Simulation summary

compound & space group & theory & enthalpy of formation [eV atom⁻¹] \\
\hline
ordered PtS$_{1.5}$Se$_{0.5}$ & #156 & MACE-MPA-0+D3(BJ) (machine-learned potential) & -0.42 \\